{"formula": "RbTi2F9", "sg": "C2/c, monoclinic", "xc": "r²SCAN", "remark": "without LO-TO splitting", "highest phonon wavenumber at q = 0 (without LO–TO splitting) [cm⁻¹]": 741}
{"formula": "Hg2SCN", "sg": "Cm, monoclinic", "xc": "r²SCAN+D4", "remark": "without LO-TO splitting", "highest phonon wavenumber at q = 0 (without LO–TO splitting) [cm⁻¹]": 2126}
{"formula": "Mg4Nb2O9", "sg": "P-3c1", "xc": "HSE06", "remark": "without LO-TO splitting", "highest phonon wavenumber at q = 0 (without LO–TO splitting) [cm⁻¹]": 825}
{"formula": "rhombohedral bismuth(III) iodide", "xc": "r²SCAN+rVV10", "remark": "without LO-TO splitting", "highest phonon wavenumber at q = 0 (without LO–TO splitting) [cm⁻¹]": 139}
{"formula": "CsTlSO4", "sg": "P-3m1, trigonal", "xc": "r²SCAN+rVV10", "remark": "without LO-TO splitting", "highest phonon wavenumber at q = 0 (without LO–TO splitting) [cm⁻¹]": 1183}
{"formula": "NaBeN", "sg": "Cmce, orthorhombic", "xc": "r²SCAN", "remark": "without LO-TO splitting", "highest phonon wavenumber at q = 0 (without LO–TO splitting) [cm⁻¹]": 1002}
{"formula": "Pb2B2O5", "sg": "C2/c, monoclinic", "xc": "r²SCAN", "remark": "without LO-TO splitting", "highest phonon wavenumber at q = 0 (without LO–TO splitting) [cm⁻¹]": 1406}
{"formula": "post-perovskite calcium titanium trioxide", "xc": "HSE06", "remark": "without LO-TO splitting", "highest phonon wavenumber at q = 0 (without LO–TO splitting) [cm⁻¹]": 767}
{"formula": "LiAl(CN2)2", "sg": "Pnnm, orthorhombic", "xc": "r²SCAN+D4", "remark": "without LO-TO splitting", "highest phonon wavenumber at q = 0 (without LO–TO splitting) [cm⁻¹]": 2327}
{"formula": "CsLiHf2S5", "sg": "Cm", "xc": "r²SCAN+rVV10", "remark": "without LO-TO splitting", "highest phonon wavenumber at q = 0 (without LO–TO splitting) [cm⁻¹]": 416}
{"formula": "TaO2F", "sg": "Pmma", "xc": "r²SCAN+rVV10", "remark": "without LO-TO splitting", "highest phonon wavenumber at q = 0 (without LO–TO splitting) [cm⁻¹]": 985}
{"formula": "LiBiSe2", "sg": "I41/amd, tetragonal", "xc": "r²SCAN", "remark": "without LO-TO splitting", "highest phonon wavenumber at q = 0 (without LO–TO splitting) [cm⁻¹]": 171}
{"formula": "ZrSn2S6", "sg": "C2/m, monoclinic", "xc": "r²SCAN+rVV10", "remark": "without LO-TO splitting", "highest phonon wavenumber at q = 0 (without LO–TO splitting) [cm⁻¹]": 340}
{"formula": "matlockite lead chloride fluoride", "xc": "r²SCAN+rVV10", "remark": "without LO-TO splitting", "highest phonon wavenumber at q = 0 (without LO–TO splitting) [cm⁻¹]": 299}
{"formula": "Li3ClF6", "sg": "Cm, monoclinic", "xc": "HSE06", "remark": "without LO-TO splitting", "highest phonon wavenumber at q = 0 (without LO–TO splitting) [cm⁻¹]": 710}
{"formula": "LaICl2", "sg": "P21/m, monoclinic", "xc": "r²SCAN+rVV10", "remark": "without LO-TO splitting", "highest phonon wavenumber at q = 0 (without LO–TO splitting) [cm⁻¹]": 239}
{"formula": "Pb5Ta4O15", "sg": "C2, monoclinic", "xc": "HSE06", "remark": "without LO-TO splitting", "highest phonon wavenumber at q = 0 (without LO–TO splitting) [cm⁻¹]": 888}
{"formula": "LaThTaO6", "sg": "P321, trigonal", "xc": "r²SCAN", "remark": "without LO-TO splitting", "highest phonon wavenumber at q = 0 (without LO–TO splitting) [cm⁻¹]": 748}
{"formula": "Na2LiTaS4", "sg": "I-42m", "xc": "r²SCAN", "remark": "without LO-TO splitting", "highest phonon wavenumber at q = 0 (without LO–TO splitting) [cm⁻¹]": 433}
{"formula": "KTlTe2", "sg": "P63/mmc, hexagonal", "xc": "r²SCAN+rVV10", "remark": "without LO-TO splitting", "highest phonon wavenumber at q = 0 (without LO–TO splitting) [cm⁻¹]": 190}
{"formula": "NaTlMg2F6", "sg": "R3, rhombohedral", "xc": "r²SCAN", "remark": "without LO-TO splitting", "highest phonon wavenumber at q = 0 (without LO–TO splitting) [cm⁻¹]": 481}
{"formula": "BaThF6", "sg": "Pm-3, cubic", "xc": "r²SCAN", "remark": "without LO-TO splitting", "highest phonon wavenumber at q = 0 (without LO–TO splitting) [cm⁻¹]": 541}
{"formula": "Ga2Si4O11", "sg": "P1, triclinic", "xc": "r²SCAN", "remark": "without LO-TO splitting", "highest phonon wavenumber at q = 0 (without LO–TO splitting) [cm⁻¹]": 1199}
{"formula": "K2NiF4-type K2MgF4", "xc": "r²SCAN", "remark": "without LO-TO splitting", "highest phonon wavenumber at q = 0 (without LO–TO splitting) [cm⁻¹]": 495}
{"formula": "Cs2LaYS4", "sg": "R-3m, rhombohedral", "xc": "r²SCAN", "remark": "without LO-TO splitting", "highest phonon wavenumber at q = 0 (without LO–TO splitting) [cm⁻¹]": 287}
{"formula": "bismuth orthoarsenate", "sg": "P21/m, monoclinic", "xc": "r²SCAN+D4", "remark": "without LO-TO splitting", "highest phonon wavenumber at q = 0 (without LO–TO splitting) [cm⁻¹]": 871}
{"formula": "vacancy-ordered double perovskite thallium hexachlorozirconate", "xc": "r²SCAN", "remark": "without LO-TO splitting", "highest phonon wavenumber at q = 0 (without LO–TO splitting) [cm⁻¹]": 333}
{"formula": "rubidium hexaiodopalladate(IV)", "sg": "I4/mmm, tetragonal", "xc": "r²SCAN+rVV10", "remark": "without LO-TO splitting", "highest phonon wavenumber at q = 0 (without LO–TO splitting) [cm⁻¹]": 209}
{"formula": "RbNbS2", "sg": "P63/mmc, hexagonal", "xc": "r²SCAN", "remark": "without LO-TO splitting", "highest phonon wavenumber at q = 0 (without LO–TO splitting) [cm⁻¹]": 403}
{"formula": "BaPbZr2O6", "sg": "Amm2, orthorhombic", "xc": "HSE06", "remark": "without LO-TO splitting", "highest phonon wavenumber at q = 0 (without LO–TO splitting) [cm⁻¹]": 721}
{"formula": "elpasolite cesium lithium yttrium bromide", "xc": "r²SCAN+rVV10", "remark": "without LO-TO splitting", "highest phonon wavenumber at q = 0 (without LO–TO splitting) [cm⁻¹]": 228}
{"formula": "kesterite CZGeS", "sg": "I-4, tetragonal", "xc": "r²SCAN+rVV10", "remark": "without LO-TO splitting", "highest phonon wavenumber at q = 0 (without LO–TO splitting) [cm⁻¹]": 373}